SiO2-covered 4H-SiC(11-20), O vacancy (charge 0; 0.6 Å into the amorphous SiO2 from the interface; nearest its centre are Si at 1.3 Å, Si at 1.5 Å and O at 2.3 Å) in a stack; PBEsol on HSE06 geometries (remark: atoms' shifts narrowly missed their lab check; one small model of the interface); initial-state C 1s BE shift due to the defect for the atom with the lower of 2 distinct values 2.9 Å from its center -0.04 eV; change in C 1s binding energy on introducing the defect (initial-state model, single atom, higher in value of 2 kinds of site 2.9 Å from the defect centre) 0.18 eV; defect-induced initial-state O 1s CLS of a single atom at 3.0 Å from the centre of the defect 0.14 eV; defect-induced initial-state C 1s CLS of a single atom at 3.0 Å from the centre of the defect -0.03 eV; defect-induced initial-state C 1s CLS of a single atom at 3.4 Å from the centre of the defect -0.02 eV; defect-induced initial-state O 1s CLS of a single atom at 3.4 Å from the centre of the defect -0.03 eV